We ran hybrid DFT (HSE06) on TbHoO2(CN2) (space group No. 156) (remark: 4f levels left out) and found that its computed energy gap is 5.2 eV.
When Hf3NiAl2C (space group No. 227) is calculated with DFT (r2SCAN), the Fermi-level density of states is 0.50 per eV per atom.
When Rb6NiSi2O8 (space group No. 2) is calculated with hybrid DFT (HSE06), the computed energy gap is 4.4 eV.
When La2AuGaSe5 (space group No. 36) is calculated with r2SCAN+rVV10, the V/N is 25 Å3/atom.
We ran hybrid DFT (HSE06) on Na3BeO3 (space group No. 14) and found that its computed smallest direct band-gap energy Eg,dir is 2.32 eV.
When Sr3CoTi2O9 (space group No. 164) is calculated with hybrid DFT (HSE06), the maximum magnitude of the atomic-sphere moment μ(Co) is 0.99 μB.
When Mg2GaCr3S8 (space group No. 166) is calculated with DFT (r2SCAN), the electric field gradient Vzz at Mg is 0.029 ×10²¹ V/m², the Mg quadrupolar asymmetry parameter ηQ is 0.00, the magnitude of e²qQ/h at the Mg site is 0.140 MHz, the highest pure quadrupole resonance frequency of magnesium is 0.042 MHz, the electric field gradient Vzz at Ga is -0.84 ×10²¹ V/m² and the Ga quadrupolar asymmetry parameter ηQ is 0.00.
When Hf2MnAl3 (space group No. 166) is calculated with DFT (r2SCAN), the N(EF) with SOC is 0.67 per eV per atom and the cohesive energy per atom with spin-orbit coupling (SOC) is 4.82 eV per atom.
When K2Zn2Be2Si3O11 (space group No. 74) is calculated with DFT (r2SCAN), the me* is 0.55 m0.
When LaSc2Au3 (space group No. 123) is calculated with DFT (r2SCAN), the average partial charge on lanthanum by Bader partitioning is 1.34 e, the average partial charge on scandium by Bader partitioning is 1.66 e and the average partial charge on gold by Bader partitioning is -1.55 e.
When La4Ir2Te (space group No. 166) is calculated with r2SCAN+rVV10, the bulk modulus B0 is 43 GPa.
When La5Sb4S (space group I4/m) is calculated with r2SCAN+rVV10, the ε″ (interband, 0.5 eV) is 2.2, the ε″ (interband, 0.75 eV) is 0.92, the ε″ (interband, 1 eV) is 0.80, the ε″ (interband, 1.25 eV) is 3.3, the ε″ (interband, 1.5 eV) is 7.4 and the ε″ (interband, 2 eV) is 8.1.
When PdSi3As2 (space group No. 1) is calculated with DFT (r2SCAN), the interband transition threshold is 0.44 eV, the solar absorptance of an opaque sample is 50 %, the visible light transmittance of a 10 nm film is 18 %, the spectral width of the hyperbolic regime is 0.00 eV and the mean imaginary part of the interband dielectric function from 800 to 2500 nm is 12.
When CoNi5 (space group No. 65) is calculated with r2SCAN + SOC, the orbital magnetic moment of cobalt with spins along the a axis is 0.085 μB and the orbital magnetic moment of cobalt with spins along the b axis is 0.088 μB.
When TiTaFe2 (space group No. 225) is calculated with DFT (r2SCAN), the minimum Ta–Fe interatomic distance is 2.61 Å and the minimum Ti–Fe interatomic distance is 2.61 Å.
When hexagonal La(OH)3 is calculated with hybrid DFT (HSE06), the computed energy gap is 5.4 eV.